Simulation summary

Compound, Symmetry, System, Functional, Remark, Result
CH3N(CH)CH3 + O → CH3N(C)CH3 + OH reaction with all species adsorbed on W(110), -, -, harmonic transition-state theory on r2SCAN+rVV10//rev-vdW-DF2, the same calculation in rev-vdW-DF2 missed its lab check on barriers, "log10 of the forward rate constant in s⁻¹ at 200 °C, per site at unit coverages 0.7; log10 of the forward rate constant in s⁻¹ at 300 °C, per site at unit coverages 2.9; log10 of the forward rate constant in s⁻¹ at 400 °C, per site at unit coverages 4.5; log10 of the reverse rate constant in s⁻¹ at 300 °C, per site at unit coverages 8.9"
gas-phase reaction SnMe2(OMe)2 → SnMe(OMe)2 + Me, -, -, a collision-limit estimate on CCSD(T)//PBE0-D3(BJ), not checked against measurements, log10 of the upper limit to the high-pressure-limit rate constant (s⁻¹) at 200 °C -13.2; log10 of the upper limit to the high-pressure-limit rate constant (s⁻¹) at 300 °C -7.6; log10 of the upper limit to the high-pressure-limit rate constant (s⁻¹) at 400 °C -3.7
Si2 adsorbed on Rh(111), -, -, RPBE//rev-vdW-DF2, "the same calculation in rev-vdW-DF2 missed its lab check; an adsorbate's atoms are at most weakly bonded to each other; some starts fell apart, so it may be short-lived", ΔE_form (ref. SiH4(g) and H2(g)) -2.07 eV
adsorbate-free (100) surface of Si0.5Ge0.5 with p(2×2)-ordered tilted dimers, -, "Si atom (in C4H12NSi; bonded to 2 C and N, and to Ge of the surface) of reacted SiMe2(NMe2)2 (split into C4H12NSi (on Ge and Si) and C2H6N (on Si)), coverage 0.82 per nm²", r2SCAN ΔSCF on r2SCAN+rVV10 geometries, "its lab check passed, but had no case like this; one random arrangement of the alloy; other products may be lower", silicon 2p3/2 ionisation energy referred to the adsorbate-free surface's vacuum level after calibration against a single measured line 106.07 eV; ΔBE(Si 2p3/2) vs. the substrate peak 1.86 eV; initial-state contribution to the Si 2p3/2 core-level shift relative to the substrate peak 1.04 eV; ΔBE_final(Si 2p3/2) vs. substrate peak 0.82 eV
a-InGaZnO4 at a low density of 5.53 g/cm³, -, "O atom (bonded to 2 Ga; 2.30 Å from the defect) at an O vacancy holding two H (charge +2; as one H on metal and a hydroxyl; the missing O was bonded to 2 In and 2 Zn; nearest metals In at 1.9 Å, In at 2.1 Å, Zn at 2.4 Å, Zn at 3.1 Å and Ga at 3.6 Å)", LAK on r2SCAN geometries, such values missed their lab check; a learned potential made the glass, electric quadrupole coupling constant C_Q of the O-17 nucleus -5.49 MHz
amorphous In-Ga oxide (In:Ga = 1:2), -, "Ga atom (neighbours O at 1.89, 1.91, 2.04, 2.05 and 2.09 Å; nearest metal Ga at 3.02 Å; 3.66 Å from the defect) at interstitial H (charge +1; as a hydroxyl; nearest metals Ga at 2.4 Å, In at 2.5 Å, Ga at 2.6 Å, In at 2.7 Å and Ga at 2.8 Å)", r2SCAN meta-GGA, "not checked against measurements; a learned potential made the glass; without the cell's charged background, about 0.2 eV higher per unit of positive charge; with the core hole its sign may differ", "initial-state chemical shift of the Ga 1s binding energy from its mean in the defect-free film 0.15 eV; Ga 1s binding energy shift in the initial-state approximation, relative to the same atom without the defect 0.24 eV"
H_fcc/Ru(0001) at θ_H = 1, -, "F atom (in HF, which has no bond to the surface; bonded to H) of reacted atomic F (turned into HF (with H from the slab, with no bond to the surface)), coverage 0.99 per nm²", PBEsol ΔSCF on r2SCAN+rVV10 geometries, "its lab check passed, but had no case like this; other products may be lower; a charge-transfer final state, so the main line may lie higher", BE(F 1s) relative to the Fermi edge with single-line experimental calibration 684.81 eV
N_O in a-Ga2O3, -, -, r2SCAN meta-GGA, "a learned potential made the glass; not checked against measurements, and a related check on crystals missed", "width (standard deviation) of the distribution over sites of V_O filling energies (from half a molecule of N2, charge going from 0 to -1, EF = E_CBM) 0.52 eV; width (standard deviation) of the distribution over sites of V_O filling energies (from half a molecule of N2, charge going from +2 to -1, EF = E_CBM) 0.81 eV"
body-centered tetragonal niobium dioxide, I4_1/a, Al interstitial defect (Al_i), DD-RSH-CAM, this charge state isn't settled, "nearest-neighbour distance dNN of Al (neighbour: O), charge +3 1.77 Å; nearest-neighbour distance dNN of Al (neighbour: O), charge +2 1.77 Å"
H-terminated Ge(111) (one H per surface Ge atom), -, "etch step (*Ge)GeHCl2 + HF(g) → *GeH + GeHCl2F(g) (HF breaking the last Ge-Ge back bond), 1.25 nm² cell", r2SCAN+rVV10, not checked against measurements, pre-reaction adsorption energy (negative = favorable) -0.29 eV; reaction energy from separated reactants to separated products 0.21 eV; energy of the adsorbed products relative to the separated reactants -0.02 eV; energy required to desorb the volatile reaction product 0.23 eV
polar o-Hf0.5Zr0.5O2 with 12.5% of the cations replaced by Ce, -, "(001) film at -2% biaxial strain, one quasi-random Hf14Zr14Ce4O64 cell", GGA-PBEsol, not checked against measurements, "tr(ε^S)/3 (static, relative) 25.4; ε⊥ (static, normal to the film plane, fixed strain) 28.1; mean electronic dielectric constant 5.67; long-axis (a) static dielectric constant, strain-clamped 22.0; static dielectric constant along b at fixed strain 26.2; static dielectric constant parallel to the polarization axis c at constant strain 28.1"
amorphous In-Ga-Zn oxide (In:Ga:Zn = 4:1:1), -, "O atom (bonded to 3 In and 1 Ga at 1.90 to 2.30 Å), defect-free, quenched sample 4", HSE06 on r2SCAN geometries, such values missed their lab check; a learned potential made the glass, electric quadrupole coupling constant C_Q of the O-17 nucleus 2.07 MHz
"the aqueous conversion of [Pd(SO4)(H2O)3] (square planar, singlet, ligand bound by 1 sulfuryl O) to [Pd(SO4)(H2O)2] (square planar, singlet, ligand bound by 2 sulfuryl O)", -, "balanced by liquid water; ligand, in any protonation state: sulfate", PBE0-D3(BJ)/SMD//B3LYP-D4 with no outer waters, not checked against measurements, standard Gibbs energy difference (products − reactants) at 25 °C -1.5 kJ/mol
the aqueous oxidation of the Ge-H bond of Ge(GeH3)2F-H (a cluster model of germanium) by peracetic acid, -, "3 further explicit waters, etchant at 1 mol/L, an alternative to the lowest path found, one-step oxidation", r2SCAN-D4/SMD//B3LYP-D4, this method missed its lab check; ωB97M-V's barriers for Ge and SiGe are far above those from measured etch rates, largest free energy barrier at 25 °C measured from the reactants or any preceding minimum 62.6 kJ/mol
an isolated pair of neutral I and Re atoms, -, "lowest electronic state found, relative to the separate atoms", scalar-relativistic CCSD(T), not checked against measurements, interaction potential at an internuclear distance of 1.1 Å 209.8 eV
CH2N* → HCN* + H* on the Si-terminated tetragonal MoSi2(112) surface, -, -, r2SCAN+rVV10//rev-vdW-DF2, not checked against measurements; the surface itself rearranges, ΔrE for separately adsorbed species -0.01 eV
gaseous PH2(NEtMe), -, name: (ethylmethylamino)phosphine, ωB97X-D3(BJ), -, vibrational zero-point energy 3.536 eV
a-InZnO (In:Zn = 1:3), -, "O atom (bonded to 1 In and 3 Zn; 3.88 Å from the defect) at interstitial H (charge -1; as a hydroxyl; nearest metals Zn at 2.2 Å, In at 2.4 Å, Zn at 2.5 Å, In at 2.6 Å and Zn at 2.6 Å)", HSE06 on r2SCAN geometries, "such values missed their lab check; a learned potential made the glass; it may ionize in a larger cell; metals trap two of the electrons, and in HSE06 such forms are almost never as stable as charge +1; includes a lasting rearrangement of the glass; the sign means little, as η is near 1", electric quadrupole coupling constant C_Q of the O-17 nucleus 2.73 MHz
gas-phase bond fission of SnHBr yielding SnBr + H, -, -, CCSD(T)//ωB97X-D3(BJ), not checked against measurements, bond cleavage energy at 0 K 2.50 eV
silylation channel of the gas-phase Nb(CH3)3Cl2 + Si2H6 reaction leading to Nb(SiH3)(CH3)3Cl + SiH3Cl, -, -, ωB97X-D3(BJ), -, "ΔS‡ (298 K, 1 bar, singlet path, vs. separated reactants) -199.3 J/(mol K); ZPE contribution to ΔH‡ relative to the separated reactants on the singlet surface 16.6 kJ/mol"
amorphous In-Zn oxide (In:Zn = 5:1), -, "O atom (bonded to 4 In; 3.25 Å from the defect) at an O vacancy (charge 0; the missing O was bonded to 4 In; nearest metals In at 1.8 Å, In at 2.0 Å, In at 2.8 Å, In at 2.8 Å and In at 3.7 Å)", r2SCAN meta-GGA, such values missed their lab check; a learned potential made the glass; the structure isn't a minimum in HSE06; it may ionize in a larger cell; includes a lasting rearrangement of the glass, electric quadrupole coupling constant C_Q of the O-17 nucleus 1.71 MHz; η (EFG) 0.74
one Mo atom on free-standing monolayer 1T-PtSe2 with one Pt vacancy, -, -, HSE06+rVV10 on r2SCAN+rVV10 geometries, not checked against measurements; a trap on the path costs more to leave; leaving the opening costs more, "ΔE‡ for downward passage through the sheet, relative to the landing site on the upper face 0.44 eV; permeation barrier through the sheet from the lower side, relative to the adsorption site where the atom lands 3.37 eV"
wurtzite aluminum nitride, -, "Al vacancy defect (v_Al), charge -1, spin 1, about Cs symmetry, nucleus: Al with 4 N at 1.87 to 1.90 Å, 1.87 Å from the atom with the most spin", r2SCAN on HSE06 geometries, -, ²⁷Al quadrupolar coupling constant 3.78 MHz; spin density integrated over the atom's Voronoi cell -0.002 electrons
cleavage of the germanium–hydrogen bond by aqueous F⁻ in germanium modeled as a GeH(GeH3)(OH)–H cluster, -, "3 further explicit waters, etchant at 1 mol/L, an alternative to the lowest path found, associative path", LC-ωPBE-D3(BJ)/SMD//B3LYP-D4, this method missed its lab check; ωB97M-V's barriers for Ge and SiGe are far above those from measured etch rates, largest free energy barrier at 25 °C measured from the reactants or any preceding minimum 162.0 kJ/mol